First-principles data

Task: estimate the r2SCAN meta-GGA result for YNp$_{2}$CN$_{2}$ (P4/nmm, No. 129).
Answer: ρ$_{calc}$ 10.89 g/cm3 and E$_{coh}$ per atom 6.24 eV atom⁻¹

Experimentally, ThCl4 (I41/amd) has a density of 4.59 g/cm³ (tetragonal, 298 K) and a cohesive energy of 4.75 eV per atom (heats of formation).
Q: What does r²SCAN+rVV10 give for ThCl$_{4}$ (I4$_{1}$/amd, No. 141)?
A: The ρ$_{calc}$ is 4.60 g/cm3, the energy relative to the most stable decomposition products is 14 meV atom⁻¹ and the E$_{coh}$ per atom is 4.89 eV atom⁻¹.